1. w-ZnO:Be with Be at 8.33% of cation sites, (0001) film, -1% epitaxial strain, one Zn44Be4O48 SQS supercell: r2SCAN+rVV10 volume per cation 22.18 Å³, ratio of lattice constants c/a 1.644, average internal parameter u 0.3745, mean in-plane stress (tensile positive) -2.4 GPa
2. layered hexagonal AlN doped with 16.7 cat% Y, held flat, -1% biaxial strain relative to the wurtzite phase's (0001) plane, one Al40Y8N48 SQS cell: r2SCAN+rVV10 volume per cation 20.99 Å³, ratio of lattice constants c/a 1.491, mean in-plane stress (tensile positive) -29.9 GPa
3. w-Al0.75Sc0.25N:La with La at 16.7% of cation sites, zero stress, one Al28Sc12La8N48 SQS supercell, coherent switching path through the planar layered-hexagonal structure: r2SCAN+rVV10 transition-state cell volume normalized per cation site 24.87 Å³, transition-state c/a ratio 1.274, calculated VBM–CBM gap (at the transition state) 1.65 eV
4. antipolar Pbca phase of ZrO2 with 3.12% of the cations replaced by La, another 3.12% by Al and 1.56% of the O atoms removed for charge compensation, zero stress, one Zr30LaAlO63 special quasirandom structure (SQS): r2SCAN+rVV10 volume per cation 33.64 Å³
5. vacancy-compensated Ba-doped Pca2₁ HfO2, Ba on 3.12% of cation sites and vacancies on 1.56% of O sites, uniform switching through the tetragonal structure, (111) film, ε_biax = -3%, one quasirandom Hf31BaO63 cell: r2SCAN+rVV10 (remark: the tetragonal structure is no minimum here, so the path may pass by others) transition-state cell volume normalized per cation site 32.72 Å³, calculated VBM–CBM gap (at the transition state) 3.67 eV
6. antipolar o-Hf0.5Zr0.5O2 (Pbca) with 12.5% Nd cation substitution compensated by 3.12% vacancies on the O sublattice, zero stress, one Hf14Zr14Nd4O62 special quasirandom structure (SQS): r2SCAN+rVV10 volume per cation 34.59 Å³
7. wurtzite Al0.75Sc0.25N with Be on 4.17% of the cation sites and O on 4.17% of the anion sites, stress-free, one quasi-random Al34Sc12Be2N46O2 cell, uniform polarization reversal through the layered hexagonal structure: r2SCAN+rVV10 transition-state cell volume normalized per cation site 21.13 Å³, transition-state c/a ratio 1.275, calculated VBM–CBM gap (at the transition state) 2.28 eV
8. Pca2_1 HfO2:(Gd,Si) with 12.5% Gd and 6.25% Si on the cation sublattice and 3.12% charge-compensating V_O on the O sublattice, zero stress, one Hf26Gd4Si2O62 special quasirandom structure (SQS): r2SCAN+rVV10 (remark: the polar phase is strongly distorted) volume per cation 34.20 Å³, mean anion polar displacement (fluorite reference) 0.156 Å
9. layered hexagonal Al0.67Sc0.33N doped with 16.7 cat% B, held flat, +2% biaxial strain relative to the wurtzite phase's (0001) plane, one Al24Sc16B8N48 SQS cell: r2SCAN+rVV10 volume per cation 21.59 Å³, ratio of lattice constants c/a 1.410, mean in-plane stress (tensile positive) -5.4 GPa
10. B4-type AlN with 8.33% of its cation sites occupied by La, columnar dopant ordering along the c axis, stress-free conditions, Al44La4N48 computational cell, concerted polarization reversal of the whole cell via the layered hexagonal geometry: r2SCAN+rVV10 transition-state cell volume normalized per cation site 21.25 Å³, transition-state c/a ratio 1.262, calculated VBM–CBM gap (at the transition state) 2.55 eV
11. (Zn, O)-codoped AlN in the layered hexagonal structure (buckling fixed at zero, 8.33% cation and 8.33% anion substitution, respectively), zero stress, one Al44Zn4N44O4 special quasirandom structure (SQS): r2SCAN+rVV10 volume per cation 19.66 Å³, ratio of lattice constants c/a 1.267
12. monoclinic HfO2, space group P21/c, doped with magnesium (6.25% of cation sites) and containing 3.12% compensating oxygen vacancies, εxx = εyy = +2% referred to the polar phase's (111) plane, this phase's own lowest-energy orientation, one SQS realization, Hf30Mg2O62: r2SCAN+rVV10 volume per cation 33.20 Å³, mean in-plane stress (tensile positive) -2.3 GPa
13. monoclinic ZrO2, space group P21/c, doped with aluminum (6.25% of cation sites) and containing 1.56% compensating oxygen vacancies, εxx = εyy = 0% referred to the polar phase's (001) plane, this phase's own lowest-energy orientation, one SQS realization, Zr30Al2O63: r2SCAN+rVV10 volume per cation 34.60 Å³, mean in-plane stress (tensile positive) -0.2 GPa
14. polar orthorhombic (Pca21) ZrO2 with Ga on 3.12% of the cation sites and Nb on 3.12% of the cation sites, stress-free, one SQS (Zr30GaNbO64), homogeneous switching, polar layers become spacers and spacers become polar: r2SCAN+rVV10 (remark: the band's highest image may be no saddle; another path to the same state is lower) transition-state cell volume normalized per cation site 36.54 Å³, calculated VBM–CBM gap (at the transition state) 4.08 eV
15. vacancy-compensated Y-doped Pca2₁ Hf0.5Zr0.5O2, Y on 6.25% of cation sites and vacancies on 1.56% of O sites, (111) film, -3% epitaxial strain, one Hf15Zr15Y2O63 SQS supercell: r2SCAN+rVV10 volume per cation 32.80 Å³, mean anion polar displacement (fluorite reference) 0.277 Å, mean in-plane stress (tensile positive) -12.5 GPa
16. tetragonal (P42/nmc) HfO2 with Y on 6.25% of the cation sites and compensating vacancies on 1.56% of the O sites, stress-free, one quasi-random Hf30Y2O63 cell: r2SCAN+rVV10 volume per cation 33.10 Å³
17. B4-type AlN with 50% of its cation sites occupied by Sc, columnar dopant ordering along the c axis, zero stress, Al24Sc24N48 supercell, lowest-energy unconstrained polarization switching path found for 48 formula units: r2SCAN+rVV10 transition-state cell volume normalized per cation site 23.35 Å³, transition-state c/a ratio 1.306, calculated VBM–CBM gap (at the transition state) 1.49 eV
18. wurtzite Al0.83Sc0.17N with Y on 12.5% of the cation sites, stress-free, one quasi-random Al34Sc8Y6N48 cell, lowest unconstrained path found for polarization reversal in 48 formula units: r2SCAN+rVV10 transition-state cell volume normalized per cation site 23.70 Å³, transition-state c/a ratio 1.529, calculated VBM–CBM gap (at the transition state) 3.25 eV
19. AlN in the flat-layer P6_3/mmc-type hexagonal structure (planarity imposed), with Mg on 25% and Ta on 12.5% of cation sites, +1% biaxial strain relative to the wurtzite phase's (0001) plane, one Al30Mg12Ta6N48 SQS cell: r2SCAN+rVV10 volume per cation 20.19 Å³, ratio of lattice constants c/a 1.359, mean in-plane stress (tensile positive) -21.1 GPa
20. B3-type GaN with cation-site occupancies of 12.5% Mg and 12.5% Ti, zero stress, one Ga36Mg6Ti6N48 special quasirandom structure (SQS): r2SCAN+rVV10 volume per cation 23.18 Å³
21. Zn-Zr co-doped wurtzite Al0.75Sc0.25N with 4.17% Zn and 4.17% Zr on the cation sites, zero stress, one Al32Sc12Zr2Zn2N48 special quasirandom structure (SQS): r2SCAN+rVV10 volume per cation 22.94 Å³, ratio of lattice constants c/a 1.543, average internal parameter u 0.3925
22. tetragonal (P42/nmc) ZrO2 with La on 12.5% of the cation sites and compensating vacancies on 3.12% of the O sites, with the dopants clustered on neighbouring sites, relaxed lattice, Zr28La4O62 simulation cell: r2SCAN+rVV10 (remark: the tetragonal cell is distorted, and is tetragonal only on average) volume per cation 35.04 Å³
23. vacancy-compensated Dy-doped Pca2₁ Hf0.5Zr0.5O2, Dy on 18.8% of cation sites and vacancies on 4.69% of O sites, zero stress, one Hf13Zr13Dy6O61 special quasirandom structure (SQS): r2SCAN+rVV10 (remark: the polar phase is strongly distorted; a more distorted form of the stress-free polar phase is lower) volume per cation 34.54 Å³, mean anion polar displacement (fluorite reference) 0.185 Å
24. ZrO2 in the polar orthorhombic Pca2_1 structure doped with Ge at 3.12% of cation sites and containing uncompensated O vacancies at 3.12% of O sites, stress-free, one SQS (Zr31GeO62), homogeneous switching, polar layers become spacers and spacers become polar: r2SCAN+rVV10 transition-state cell volume normalized per cation site 34.05 Å³, calculated VBM–CBM gap (at the transition state) 1.86 eV
25. polar orthorhombic (Pca21) ZrO2 with Gd on 6.25% of the cation sites, Ti on 3.12% of the cation sites and compensating vacancies on 1.56% of the O sites, stress-free, one quasi-random Zr29Gd2TiO63 cell, uniform polarization reversal with oxygen crossing the cation planes, through Pbcm: r2SCAN+rVV10 (remark: 4f levels left out) transition-state cell volume normalized per cation site 33.62 Å³, calculated VBM–CBM gap (at the transition state) 3.38 eV
26. w-AlN:La with La at 16.7% of cation sites, (0001) film, -1% biaxial strain, one Al40La8N48 SQS, lowest-barrier unconstrained switching path found, 48 f.u.: r2SCAN+rVV10 transition-state cell volume normalized per cation site 23.65 Å³, transition-state c/a ratio 1.647, calculated VBM–CBM gap (at the transition state) 2.70 eV
27. polar orthorhombic (Pca21) HfO2 with Al on 6.25% of the cation sites and compensating vacancies on 1.56% of the O sites, (001) film at +2% biaxial strain, one quasi-random Hf30Al2O63 cell, uniform polarization reversal through the tetragonal structure: r2SCAN+rVV10 (remark: the tetragonal structure is no minimum here, so the path may pass by others) transition-state cell volume normalized per cation site 34.01 Å³, calculated VBM–CBM gap (at the transition state) 4.07 eV
28. rock salt GaN with Mg on 16.7% of the cation sites and Zr on 16.7% of the cation sites, stress-free, one quasi-random Ga32Mg8Zr8N48 cell: r2SCAN+rVV10 volume per cation 20.06 Å³
29. tetragonal (P42/nmc) ZrO2:Y with Y at a cation-site fraction of 6.25% and compensating V_O at an O-site fraction of 1.56%, εxx = εyy = -3% referred to the polar phase's (111) plane, this phase's own lowest-energy orientation, one SQS realization, Zr30Y2O63: r2SCAN+rVV10 (remark: the tetragonal cell is distorted, and is tetragonal only on average) volume per cation 33.58 Å³, mean in-plane stress (tensile positive) -4.4 GPa
30. B3 (zinc blende) Al0.67Sc0.33N containing 6.25 at.% substitutional Mg (cation-site basis) and 2.08% compensating V_N (N-site basis), zero stress, one Al29Sc16Mg3N47 special quasirandom structure (SQS): r2SCAN+rVV10 volume per cation 23.76 Å³
31. Nb-substituted orthorhombic Pca2_1 Hf0.5Zr0.5O2 (Nb on 12.5% of cation sites) compensated by vacancies on 3.12% of cation sites, no applied stress, one quasirandom Zr14Hf13Nb4O64 supercell, single-domain homogeneous reversal, Pbcm-mediated, O crossing from one side of the cation planes to the other: r2SCAN+rVV10 transition-state cell volume normalized per cation site 32.50 Å³, calculated VBM–CBM gap (at the transition state) 3.45 eV
32. Hf0.5Zr0.5O2 with the tetragonal P42/nmc structure, εxx = εyy = +1% referred to the polar phase's (001) plane, this phase's own lowest-energy orientation, one SQS realization, Hf16Zr16O64: r2SCAN+rVV10 volume per cation 34.02 Å³, mean in-plane stress (tensile positive) 4.7 GPa